HSE06 on r2SCAN+rVV10 geometries run on freestanding (001)-oriented tetragonal HfO2 (P42/nmc) thin film with a thickness of 2 cation layers, hkl in the 3.6 × 3.6 × 5.2 Å cell setting, 2 H2O/25 Å² adsorbed on each face (remark: not checked against measurements; it may have no barrier to the lower form; sensitive to the arrangement of H; only metastable) finished: absolute difference in E_vac between the top and bottom surfaces = 0.51 eV
r2SCAN on r2SCAN+rVV10 geometries run on freestanding (110)-oriented film of TiO2 in the α-PbO2 structure (Pbcn, 4 cation layers thick), hkl in the 4.5 × 5.5 × 4.9 Å cell setting, 3 H2O/35 Å² adsorbed on each face (remark: not checked against measurements; some molecules are loosely bound and turn easily; sensitive to the arrangement of H) finished: absolute difference in E_vac between the top and bottom surfaces = 0.40 eV
r2SCAN on r2SCAN+rVV10 geometries run on free-standing (100) film of body-centred-tetragonal AlN, space group P42/mnm, 6 cation layers thick, 2×1 slab supercell, top and bottom each binding 2 H2O per 33 Å² cell, (hkl) in the 5.3 × 5.3 × 3.1 Å setting (remark: not checked against measurements; sensitive to the arrangement of H) finished: absolute difference in E_vac between the top and bottom surfaces = 0.00 eV
PBEsol on r2SCAN+rVV10 geometries run on free-standing rock-salt (Fm-3m) GaN(100) slab with 8 cation layers, 3 adsorbed H2O per face in a 2×2 cell (36 Å²) (remark: not checked against measurements; it may have no barrier to the lower form; sensitive to the arrangement of H; only metastable) finished: absolute difference in E_vac between the top and bottom surfaces = 0.01 eV
PBEsol on r2SCAN+rVV10 geometries run on free-standing ZrO2 slab (parent phase: non-polar orthorhombic Pbcn, orientation: (100), cation layers: 6), Miller indices referred to a 5.0 × 5.6 × 5.2 Å cell, clean surface (remark: not checked against measurements; the Pbcn crystal isn't quite a minimum; it may have no barrier to the lower form; only metastable) finished: absolute difference in E_vac between the top and bottom surfaces = 0.02 eV
LDA on r2SCAN+rVV10 geometries run on freestanding rutile-type GeO2 (P42/mnm) nanosheet with (101) faces and a thickness of 6 cation layers, 5 adsorbed HF per face in a 2×1 cell (46 Å²) (remark: not checked against measurements; some molecules are loosely bound and turn easily; sensitive to the arrangement of H) finished: absolute difference in E_vac between the top and bottom surfaces = 0.51 eV
r2SCAN+rVV10 run on a free-standing (011) film of 8 cation layers cut from monoclinic (P21/c) Hf0.5Zr0.5O2, Hf and Zr in alternate planes, with 3 × (O replaced by 2 F) on each face per 38 Å² cell (remark: not checked against measurements) finished: absolute difference in E_vac between the top and bottom surfaces = 0.01 eV